Calculations on a (100)-oriented surface of orthorhombic PtNa2Se2 [Cmc21] (7.4 Å film) with HISS yield a calculated minimum vertical band gap of 1.845 eV.
Calculations on a neutral Sn-site vacancy in cubic SnNi2U [Fm-3m] (32-atom cell) with DFT (PBEsol) (remark: doubtful) yield a density of states N(E) averaged over approximately E_F ± 0.4 eV of 1.600 states/eV per atom, a spin polarization ratio near the Fermi energy of 40.53 % and a total magnetization of the cell of 9.823 Bohr magnetons.